restructured amorphous InGaZnO₄ bearing OH groups, of which 3.4 per nm² have been replaced with chlorine, surface unit cell of 1.16 nm²
functional: r²SCAN+rVV10
remark: a rebuilt layer, which a real surface needn't reach; from a provisional projection; one patch of a glass that a learned potential made
bond-averaged Cl-Ga ICOHP for added Cl atoms with Ga coordination number 1: -7.19 eV
mean BO(Cl–Ga) by ICOBI, added Cl bonded to 1 Ga: 0.90

the aqueous cleavage of the Ge-O bond of GeCl2(OH)-OGeH3 (a cluster model of GeO2) by F⁻, 3 further explicit waters, etchant at 1 mol/L, associative path
functional: ωB97M-V/C-PCM//B3LYP-D4
remark: this method missed its lab check
effective activation Gibbs energy at 25 °C (maximum rise above the lowest preceding minimum, reactants included): 41.1 kJ/mol
log10 of the Eyring rate constant per bond (s⁻¹) at 25 °C and 1 M etchant: 5.6

interstitial H in amorphous In-Ga-Zn oxide (In:Ga:Zn = 1:3:6), charge -1, as a hydroxyl whose O is bonded to Zn at 2.01 Å, In at 2.24 Å, with the next O 1.78 Å from H
functional: DFT-r2SCAN
remark: a learned potential made the glass; this method's wavenumbers just missed their lab check
ω(O-H), harmonic stretch: 3404 cm⁻¹
d(O–H): 0.980 angstrom
net Bader charge of H: 0.60 e

aqueous-phase ligand exchange between [TiF₂(OH)₂(H₂O)₂] and HF yielding [TiF₃(OH)(H₂O)₂] + H₂O
functional: r²SCAN-D4/SMD//B3LYP-D4 with no outer waters
remark: not checked against measurements, and ωB97M-V/SMD's mean absolute error on binding constants is 8.1 log units
log K at 25 °C: 9.1

gas-phase reaction TeI2 + H2O → TeI(OH) + HI
functional: PBE0-D3(BJ)
absolute value of the TS imaginary frequency: 142 cm⁻¹
breaking O-H bond length in the transition state: 1.039 angstrom
breaking Te-I bond length in the transition state: 3.526 angstrom
dTS(I-H), forming bond: 2.131 angstrom
dTS(Te-O), forming bond: 2.184 angstrom

gas-phase dissociation PCl2(SMe) → PCl2 + SMe
functional: CCSD(T)//ωB97X-D3(BJ)
remark: not checked against measurements
energy required to break the bond at T = 0 K: 2.66 eV

tetragonal (P42/nmc) Hf0.5Zr0.5O2 with Y on 3.12% of the cation sites, Ga on 3.12% of the cation sites and compensating vacancies on 1.56% of the O sites, stress-free, one quasi-random Hf15Zr15YGaO63 cell
functional: DFT-PBEsol
remark: the same calculation in r2SCAN+rVV10 missed its lab check; the tetragonal cell is distorted, and is tetragonal only on average; linear only in small fields
mean static dielectric constant at fixed strain: 45.1
ε_min^S (static, smallest principal value): 20.7
intermediate principal static dielectric constant (strain-clamped): 46.4
largest principal static relative permittivity ε^S: 68.1

wurtzite AlN with Mg on 8.33% of the cation sites and Zr on 8.33% of the cation sites, stress-free, one quasi-random Al40Mg4Zr4N48 cell
functional: DFT (LDA)
stiffened longitudinal acoustic velocity along c: 9.63 km/s

product complex (PC) for the ligand exchange AlF₃(g) + Al(C₂H₅)₃(g) → Al(C₂H₅)F₂(g) + Al(C₂H₅)₂F(g), singlet state
functional: r²SCAN-D4//ωB97X-D3(BJ)
remark: not checked against measurements
ΔH(298 K) relative to separated reactants: -232.7 kJ/mol

the gas-phase ligand exchange Al(CH3)2Cl + AlI3 → Al(CH3)2I + AlClI2
functional: ωB97X-D3(BJ)
R_Al–Cl (reacting bond in reactant 1): 2.11 angstrom
Mayer's bond order for the reacting aluminum-chlorine bond in the first-listed reactant: 1.14
Hirshfeld charge of Al in the first reactant: 0.58 e
Al–I bond length (reacting bond, second reactant): 2.43 angstrom
Mayer bond order of the reacting Al-I bond in the second reactant: 1.29
Hirshfeld partial charge on the Al atom of the second reactant: 0.35 e

α-cristobalite SiO2(101) with 4.9 single silanols per nm², reaction Hf-O-H* + GaMe3 → Hf-O-GaMe2* + CH4 (next cycle's ligand exchange; following O-H* + HfCl4 → O-HfCl3* + HCl and then O-HfCl3* + H2O → O-HfCl2(OH)* + HCl and then O-HfCl2(OH)* + H2O → O-HfCl(OH)2* + HCl and then O-HfCl(OH)2* + H2O → O-Hf(OH)3* + HCl; the grafted Hf is bonded to one O and one OH of the surface), 1.63 nm² cell
functional: transition-state theory on RPBE//r²SCAN+rVV10
remark: r2SCAN+rVV10 missed its lab check on barriers
log10(rate/s⁻¹) per free site from the gas at 1 Torr, 100 °C: -12.1
log10(rate/s⁻¹) per free site from the gas at 1 Torr, 200 °C: -9.7
log10(rate/s⁻¹) per free site from the gas at 1 Torr, 300 °C: -8.1
log10(rate/s⁻¹) per free site from the gas at 1 Torr, 400 °C: -6.9

the reaction Al(CH3)2ClF* → Al(CH3)2F* + Cl* on Al-terminated Al3Ta(110)
functional: rev-vdW-DF2
Al-Cl bond length in the transition state (breaking bond): 2.77 angstrom
transition-state imaginary-mode wavenumber with immobile slab atoms, sign dropped: 65 cm⁻¹
q_ads(TS), net Bader charge: -1.02 e
zero-point energy contribution to the forward activation barrier: -0.02 eV

breaking of the Si-N bond by F⁻(aq) in silicon nitride modeled as the cluster Si(NH₂)(OH)₂-N(SiH₃)₂, associative pathway, 3 additional explicit waters, etchant concentration 1 mol/L
functional: LC-ωPBE-D3(BJ)/SMD//B3LYP-D4
remark: this method missed its lab check; ωB97M-V's Si-N barriers are far below those from measured etch rates
effective activation Gibbs energy at 25 °C (maximum rise above the lowest preceding minimum, reactants included): 93.2 kJ/mol
log10 of the Eyring rate constant per bond (s⁻¹) at 25 °C and 1 M etchant: -3.5

4H-SiC in P63mc, Mg on Si's site next to a vacancy of C, on the hexagonal site of C and the quasi-cubic site of Si, net spin 1 μB at charge -1 and 0 μB at charge -2, in a metastable form at charge -1
functional: DFT-r2SCAN
remark: such barriers missed their lab check, and real ones can be far lower
classical e⁻ capture barrier (CCD curve crossing, q_initial = -1): 0.05 eV
Marcus barrier height for electron trapping at the defect with charge -1: 0.05 eV

tBuCOOH adsorbed on bare monoclinic WO3(001), coverage 0.92 per nm², intact
functional: r²SCAN+rVV10
total Bader charge summed over the adsorbate atoms, net of nuclear charge: 0.07 e
shift in the local vacuum level above the surface upon adsorption: -0.82 eV

clean Si(100)-p(2×2) with buckled dimers, O atom (bonded to C and Si, and to Si of the surface) of intact adsorbed SiMe3(OMe), coverage = 0.85/nm2
functional: HSE06 ΔSCF on r²SCAN+rVV10 geometries
remark: not checked against measurements; at best metastable, as a reacted form is lower
core-level O 1s binding-energy shift (relative to O bonded to C and Si in gaseous SiMe3(OMe)): 1.33 eV

gas-phase dissociative electron attachment e⁻ + IrMe3 → IrMe2 + CH3⁻
functional: ωB97M-V//ωB97X-D3(BJ)
remark: not checked against measurements
minimum energy thermochemically required for the reaction at 0 K: 2.54 eV

an In vacancy with added 3 H near the interface of amorphous Al2O3 on amorphous In3GaZn2O8, 2.3 Å into the amorphous In3GaZn2O8 from interface 1
functional: DFT-r2SCAN
remark: one site in one model; not checked against measurements
E_bind (>0 if bound) with respect to 3 separate H_i at 5.3 Å inside a-In₃GaZn₂O₈, EF at the a-In₃GaZn₂O₈ mid-gap: 0.48 eV

non-crystalline In–Ga–Zn oxide with [In]:[Ga]:[Zn] = 1:2:1, In atom (neighbours O at 2.11, 2.15, 2.19, 2.23, 2.25 and 2.49 Å; nearest metal Ga at 3.20 Å; 4.5 Å from the defect) at an O vacancy holding one H (charge 0; as H on metal; the missing O was bonded to 1 In, 1 Ga and 1 Zn; nearest metals Ga at 1.8 Å, In at 2.1 Å, Zn at 2.5 Å, Ga at 2.9 Å and Zn at 3.1 Å)
functional: HSE06 on r²SCAN geometries
remark: not checked against measurements; a learned potential made the glass; it may ionize in a larger cell; this method's Ga and In couplings were 30 to 70% too small in two measured radicals; the isotropic part lacks core polarization; this form is never the stable one in HSE06
¹¹⁵In Fermi contact hyperfine coupling: 202 MHz
smallest-magnitude principal value of the ¹¹⁵In hyperfine tensor: 198 MHz
second-strongest principal hyperfine coupling to the indium-115 nucleus: 199 MHz
principal hyperfine parameter Aii of ¹¹⁵In (largest in magnitude): 209 MHz

aqueous conversion of [CoCl4(H2O)2]⁻ (octahedral, singlet) to [CoCl4]⁻ (tetrahedral, quintet), water in the balanced reaction taken as liquid
functional: r²SCAN-D4/SMD//B3LYP-D4 with no outer waters
remark: not checked against measurements; a closed shell was kept, though an open one is lower; a structure keeps a stray imaginary mode
standard ΔG at 25 °C: -49.6 kJ/mol

NbO in Pm-3m, r2SCAN-optimized geometry
functional: LAK
specific Sharvin conductance, (001) plane: 0.656 ×10¹⁵ S/m²
specific Sharvin conductance, (110) plane: 0.639 ×10¹⁵ S/m²
specific Sharvin conductance, (111) plane: 0.620 ×10¹⁵ S/m²

the reaction CF* → C* + F* on Ru(0001)
functional: harmonic transition-state theory on rev-vdW-DF2
remark: this method missed its lab check on barriers
log10 kf(200 °C) in s⁻¹: 2.9
log10 kf(300 °C) in s⁻¹: 4.6
log10 kf(400 °C) in s⁻¹: 5.9
300 °C reverse rate constant per site at unit coverages, log10(k/s⁻¹): 1.3

gas-phase ion-pair formation e⁻ + ZrH(NHMe)3 → ZrH(NHMe)2⁺ + NHMe⁻ + e⁻
functional: r²SCAN-D4//ωB97X-D3(BJ)
remark: not checked against measurements
minimum energy thermochemically required for the reaction at 0 K: 9.50 eV

the aqueous oxidation of the Ge-Si bond of GeH2(OH)-SiH3 (a cluster model of SiGe) by HO2⁻, 3 further explicit waters, etchant at 1 mol/L, multistep oxidation
functional: ωB97M-V/SMD//B3LYP-D4
remark: this method missed its lab check
relative electronic energy of the pre-reactive complex (separated reactants set to zero): -36.7 kJ/mol
relative electronic energy of TS1 (Si–O formation and H transfer, separated reactants set to zero): -24.1 kJ/mol
electronic energy of the intermediate relative to the separated reactants (with the bond whole): -52.5 kJ/mol
electronic energy of the second transition state relative to the separated reactants (Ge-O forms, Ge-Si breaks and O-O breaks): -27.4 kJ/mol
ΔE_elec of the product complex vs. separated reactants: -514.1 kJ/mol

A15 V3Si in Pm-3n
functional: r²SCAN+rVV10//rev-vdW-DF2
remark: not checked against measurements
ΔfG at T = 200 °C within the harmonic approximation: -0.511 eV/atom
ΔfG at T = 300 °C within the harmonic approximation: -0.509 eV/atom
ΔfG at T = 400 °C within the harmonic approximation: -0.506 eV/atom

Sc,H-codoped monoclinic HfO₂ (P21/c) with Sc on 3.12% of cation sites and H on 1.56% of anion sites, no applied stress, one SQS realization with cell contents Hf₃₁ScO₆₃H
functional: DFT-PBEsol
mean static dielectric constant at fixed strain: 18.0
ε_min^S (static, smallest principal value): 14.9
intermediate principal static dielectric constant (strain-clamped): 18.6
largest principal static relative permittivity ε^S: 20.5

ZnF₂(110) surface, reaction Zn(hfac)2* → Zn vacancy + Zn(hfac)2(g) at a top Zn atom (originally bonded to 5 F), surface unit cell of 1.65 nm²
functional: HSE06-D3(BJ)//r²SCAN+rVV10
remark: not checked against measurements; a state may be metastable; a structure isn't fully relaxed
desorption energy (E_des) of the etch product: 1.89 eV

non-crystalline In–Ga–Zn oxide with [In]:[Ga]:[Zn] = 2:1:1, O atom (bonded to 2 In and 1 Ga at 1.88 to 2.20 Å), pristine structure from quench run 2
functional: DFT-r2SCAN
remark: such values missed their lab check; a learned potential made the glass
¹⁷O quadrupolar coupling constant C_Q: 5.34 MHz
electric-field-gradient (EFG) asymmetry η: 0.43

gaseous Os(OH)2, name: dihydroxoosmium
functional: ωB97M-V//ωB97X-D3(BJ)
remark: a ground state's spin is unsure
spin degeneracy of the electronic ground state: 3

gaseous MnS⁺, quintet, cation of: manganese monosulfide
functional: B2GP-PLYP-D3(BJ)//ωB97X-D3(BJ)
quintet → septet electronic energy change ΔEel: 0.27 eV

the gas-phase ion-pair formation e⁻ + MgCpH → MgCp⁺ + H⁻ + e⁻
functional: PBE0-D3(BJ)//ωB97X-D3(BJ)
remark: not checked against measurements
minimum energy thermochemically required for the reaction at 0 K: 8.89 eV

gaseous Nb(OH)4⁻, singlet, anion of: tetrahydroxoniobium
functional: B2GP-PLYP-D3(BJ)//ωB97X-D3(BJ)
singlet-to-triplet electronic energy change: 0.30 eV